Calculated properties

| formula | symmetry | method | result |
|---|---|---|---|
| CsRu(SO4)2 | C2/m | r²SCAN | electron mass (at 20° from [10−1]) 42 m_e |
| K5ScO4 | Pmmn | r²SCAN | electron mass (along b) 0.54 m_e; electron mass (along a) 0.56 m_e; electron mass (along c) 0.59 m_e |